Simulation summary

r²SCAN with HSE06 band edges predicts that an interstitial argon atom (Ar(i)) in ordered Hf0.5Zr0.5O2 in Cmmm, no. 65 (remark: the carriers may be the host's own; a lower state may be missing; a further charge may be stable) has a lowest stable charge state q of 0.00 e.
PBE0-D3(BJ)//ωB97X-D3(BJ) predicts that the post-reaction complex for the gas-phase silyl transfer RuF5 + Si2Cl6 → Ru(SiCl3)F4 + SiCl3F (quartet) (remark: not checked against measurements) has a ΔH_298 with respect to the isolated reactants of -288.3 kJ mol⁻¹.
In experiments on GaP (F-43m), the defect level above the valence band is 1 eV (for Ti, donor, Ti3+/Ti4+, Ga site, capacitance spectroscopy) and the defect level above the valence band is 1 eV (for Ti, donor). r2SCAN meta-GGA gives substitutional titanium on the gallium site (Ti(Ga)) in zinc-blende gallium phosphide (net spin 0 μB at charge +1 and 1 μB at charge 0) (remark: this method missed its lab check) a (+1/0) level relative to the valence band maximum of 0.57 eV and a (+1/0) level's depth below the conduction band minimum of 1.28 eV.
collision-limit rate theory on PBE0-D3(BJ)//ωB97X-D3(BJ) gives the gas-phase ligand exchange TaH2(CH3O)3 + BH3 → TaH3(CH3O)2 + BH2OCH3 (remark: not checked against measurements; no saddle was found, and the real rate may be far lower; the pair may be trapped as a complex) a base-10 logarithm of an upper limit to the limiting high-pressure rate constant k∞ in cm³ molecule⁻¹ s⁻¹ at 100 °C of -9.2, a base-10 logarithm of an upper limit to the limiting high-pressure rate constant k∞ in cm³ molecule⁻¹ s⁻¹ at 200 °C of -9.2, a base-10 logarithm of an upper limit to the limiting high-pressure rate constant k∞ in cm³ molecule⁻¹ s⁻¹ at 300 °C of -9.1 and a base-10 logarithm of an upper limit to the limiting high-pressure rate constant k∞ in cm³ molecule⁻¹ s⁻¹ at 400 °C of -9.1.
r2SCAN meta-GGA gives Ge on Zr's site next to N on O's site in monoclinic ZrO2 in P21/c (in its lowest form at each charge) (remark: not checked against measurements) a relaxation volume ΔV_rel of the +3 charge state, Fermi energy at the valence band edge of 0.6 Å³, a V_rel (q = +3, EF = CBM) of 1.0 Å³, a strain derivative of the defect formation energy, dE_f/dε, for biaxial tension in the (001) plane, q = +3, EF at the VBM of -65 meV/% and a dE_f/dε (uniaxial stress ∥ [100], tensile ε > 0, q = +3, EF = E_VBM) of 0 meV/%.
r2SCAN meta-GGA gives a defect pair of substitutional nitrogen on the oxygen site and substitutional nitrogen on the oxygen site (N(O)–N(O)) in m-hafnium oxide (on the O site with 3 Hf neighbours at a mean 2.08 Å and the O site with 3 Hf neighbours at a mean 2.08 Å, net spin 0 μB at charge 0 and 1 μB at charge -1, in a metastable form at charge -1) (remark: it has rearranged away from the named sites; one charge is never the lowest (negative U); the host also self-traps holes; such values missed their lab check) a luminescence band width at 0 K for capture of a hole by the defect with charge -1 of 0.50 eV.
r2SCAN meta-GGA gives diamond-structure Si (Fd-3m) in which N replaces 0.463% of the atoms (N_N = 2.3×10²⁰ cm⁻³) (periodic array of neutral dopants, at the undoped r2SCAN lattice, site symmetry 3m, no spin-orbit coupling) (remark: not checked against measurements; another form is close in energy, and other methods may prefer it) a majority-spin VB edge shift (doped − undoped), lowest split level of -0.022 eV, a spectral weight of the lowest level of the split valence band edge (majority spin) of 64 %, a shift of the second-lowest majority-spin VBM-derived level upon doping of 0.050 eV and a spectral weight of the second-lowest-energy component of the split valence band maximum in the majority-spin channel of 29 %.
r²SCAN ΔSCF on r²SCAN+rVV10 geometries predicts that an F atom (bonded to Si) of intact adsorbed SiF2 on pristine α-Al2O3(0001) (coverage 0.73 per nm²) (remark: not checked against measurements; partly dissociated, with a bond stretched by over 18%; at best metastable, as a reacted form is lower) has a F 1s binding energy shift relative to F bonded to Si in gas-phase SiF2 of -2.35 eV, an initial-state contribution to the F 1s core-level shift relative to F bonded to Si in gas-phase SiF2 of -1.00 eV and a screening contribution to the F 1s binding energy shift with respect to F bound to Si in gaseous SiF2 of -1.35 eV.
RPBE//rev-vdW-DF2 predicts that the reaction H2* + Cl* → HCl* + H* on Ni/Si-terminated NiSi(010) (axes b < a < c) (remark: not checked against measurements) has a reaction energy with each species adsorbed separately of 0.67 eV.
PBEsol on HSE06 geometries gives a defect pair of substitutional germanium on the silicon site and an interstitial copper atom (Ge(Si)–Cu(i)) in α-quartz silica (charge 0, spin 1/2, about C1 symmetry, nucleus: Ge with 4 O at 1.76 to 2.09 Å and 1 Cu at 2.33 Å, part of the defect, 2.33 Å from the atom with the most spin) (remark: this charge is never the stable one) a germanium-73 quadrupole coupling constant (QCC) of 35.9 MHz and a site spin magnetisation (Voronoi-cell integration) of 0.223 electrons.
RPBE at r²SCAN's lattice predicts that a defect pair of a substitutional arsenic atom and a substitutional sulfur atom (As(Si)–S(Si)) in diamond cubic silicon in Fd-3m, no. 227 (charge 0, Cs but nearly C3v symmetry, atom: the defect's S, with 3 Si as neighbours) has a highest single-atom vibrational wavenumber in a 64-site cell with one k-point and all other atoms frozen of 290 cm⁻¹.
HSE06 (relaxed in HSE06) predicts that O at an interstitial site in a-InGaZnO4 (at a site where it rests at charge 0 as a peroxide ion, with O bonded to Ga at 2.04 Å, Zn at 2.16 Å, In at 2.27 Å, and O bonded to Ga at 2.06 Å, Ga at 2.15 Å, In at 2.42 Å) (remark: a learned potential made the glass; not checked against measurements, and a related check on crystals missed; one site in one model; includes a lasting rearrangement of the glass; a lower form of another sort isn't counted) has a (-1/-2) level's depth below the conduction band minimum of 1.49 eV and a (-1/-2) level relative to the valence band maximum of 1.15 eV.